First-principles data

Mo1 P1 V1 in Pnma
functional: r²SCAN
quadrupole coupling size (Mo): 2.15 MHz
highest NQR line (Mo): 0.644 MHz
field gradient Vzz (P): 3.55 ×10²¹ V/m²
field gradient's asymmetry (P): 0.26

Al1 Ba2 O6 Pa1 in Fm-3m
functional: r²SCAN + SOC
valence spin splitting: 0.00 meV
valence spin splitting coefficient α: 0.00 eV Å
conduction spin splitting: 0.00 meV
conduction spin splitting coefficient α: 0.00 eV Å

ordered Hf<sub>0.5</sub>Zr<sub>0.5</sub>PS in Imm2
functional: r²SCAN
mean interband ε2 from 800 to 2500 nm: 7.2

cubic Sr<sub>2</sub>NiIrO<sub>6</sub>
functional: r²SCAN+U
distance to the next valence band of its spin: 0.00 eV

Cl1 I3 Th1 in C2/m
functional: r²SCAN+rVV10
electron effective mass: 10.00 electron masses

Mg2PdGa3 in P63/mmc
functional: r²SCAN
field gradient Vzz (Mg): 0.48 ×10²¹ V/m²
field gradient's asymmetry (Mg): 0.00
quadrupole coupling size (Mg): 2.29 MHz
highest NQR line (Mg): 0.686 MHz
field gradient Vzz (Pd): -2.23 ×10²¹ V/m²
field gradient's asymmetry (Pd): 0.00

La3Mg3PdIn2 in P-62m
functional: r²SCAN
quadrupole coupling size (Mg): 1.37 MHz
highest NQR line (Mg): 0.406 MHz
field gradient Vzz (Pd): -7.60 ×10²¹ V/m²
field gradient's asymmetry (Pd): 0.00
quadrupole coupling size (Pd): 121 MHz
highest NQR line (Pd): 36.4 MHz

B2 Cr1 O6 Zn1 in R-3
functional: r²SCAN+U
nearest neighbours (B–O): 1.38 Å
nearest neighbours (Cr–O): 1.92 Å
nearest neighbours (Zn–O): 2.11 Å

Mo1 N3 Ra1 in C2/m
functional: r²SCAN
hole mass (at 6° from the normal to the bc plane): 2.0 m_e
hole mass (along b): 2.2 m_e
hole mass (at 6° from c): 3.1 m_e

C<sub>4</sub>H<sub>7</sub>KO<sub>6</sub> in Cc
functional: r²SCAN+rVV10
electron density of states mass: 3.7 m_e
effective density of conduction states at 300 K: 1.8e+20 per cm³
distance to the next conduction band: 0.12 eV
hole mass: 12 m_e
hole density of states mass: 19 m_e
effective density of valence states at 300 K: 2.1e+21 per cm³

Ca1 In1 Pd1 Pt1 in F-43m
functional: r²SCAN
nearest neighbours (Ca–Pd): 2.91 Å
nearest neighbours (Ca–Pt): 2.91 Å
nearest neighbours (Pd–In): 2.91 Å

La6RuIr2Pt in R3
functional: r²SCAN
resistivity times mean free path along worst axis: 36.7 ×10⁻¹⁶ Ω m²

Hf1 Mn1 S5 Sr2 in Cmc2<sub>1</sub>
functional: r²SCAN
electron effective mass: 0.57 electron masses

hexagonal K<sub>2</sub>SiF<sub>6</sub> in P6<sub>3</sub>mc
functional: r²SCAN
mean Bader charge (K): 0.91 e
mean Bader charge (Si): 3.41 e
mean Bader charge (F): -0.87 e

Ag1 Ga1 Zn4 in C2/c
functional: r²SCAN
resistivity times mean free path along worst axis: 14.5 ×10⁻¹⁶ Ω m²

Ba1 Ca1 Pd1 Si3 in Fmmm
functional: r²SCAN
electrons per atom (filled shells, Ba 5p): 6.0
band centre from the Fermi level (filled shells, Ba 5p): -13.10 eV
electrons per atom (filled shells, Pd 4d): 9.4
band centre from the Fermi level (filled shells, Pd 4d): -3.24 eV
electrons per atom (filled shells, Si 3p): 3.3
band centre from the Fermi level (filled shells, Si 3p): -2.61 eV

Pt1 Si1 Y2 in P2<sub>1</sub>/m
functional: r²SCAN
formation energy: -1.13 eV per atom

Ca6In2NF in Fm-3m
functional: r²SCAN
reflectance (450 nm): 40 %
reflectance (550 nm): 27 %
reflectance (633 nm): 29 %
reflectance (650 nm): 28 %

Ce1 Co9 Si4 in I4/mcm
functional: r²SCAN + SOC
spin magnetisation: 0.74 T

Bi1 Ga1 in Cmcm
functional: r²SCAN+rVV10
states at Fermi level with spin-orbit coupling: 0.47 per eV per atom

In3 S6 Sb1 in P2<sub>1</sub>/m
functional: r²SCAN+rVV10
mean Bader charge (In): 1.40 e
mean Bader charge (Sb): 1.33 e
mean Bader charge (S): -0.92 e

Ag1 Bi4 F13 in I-4
functional: r²SCAN
elastic constant (C16): 2.9 GPa

S8 Sb3 Ti1 Tl3 in R-3m
functional: r²SCAN+rVV10
band centre from the valence band top (filled shells, Sb 5s): -8.27 eV
electrons per atom (filled shells, Sb 5p): 2.3
electrons per atom (filled shells, S 3p): 4.6
band centre from the valence band top (filled shells, S 3p): -3.07 eV

Cu2 Hf3 Zn4 in C2/m
functional: r²SCAN
interband ε2 (0.5 eV): 46
interband ε2 (0.75 eV): 19
interband ε2 (1 eV): 17
interband ε2 (1.25 eV): 19
interband ε2 (1.5 eV): 21
interband ε2 (2 eV): 15